Simulation summary

trigonal GaGe₂ScTe₅ in #156, +1% biaxial strain in the (0001) plane; rVV10; V/N: 29.7 Å^3/atom
orthorhombic GeO₈SiSn₂ in #71; PBE (remark: doubtful); ε_s: 14.4
rhombohedral CdSSeZn in #160; PBEsol; V/N: 23.4 Å^3/atom
Cu2ClI in R-3m; PBE; formation energy per atom: -0.10 eV per atom